Within HSE, C(O) in alpha-Ga2O3 (R-3c, No. 167) (q = -1, 1 unpaired spin) is found to have a radial distance R of the 2 nearest Ga atoms from C of 1.92 Å, a stretching force constant between carbon and each of its 2 nearest gallium atoms of 12.9 eV/Å², a distance from C to each of its 3rd to 4th closest Ga neighbors of 2.05 Å and a C–Ga stretching force constant for the 3rd to 4th nearest Ga atoms of 5.1 eV/Å².